{"compound": "GaS", "system": "sheet", "method": "HSE06@PBE", "calculated E_gap [eV]": 3.25}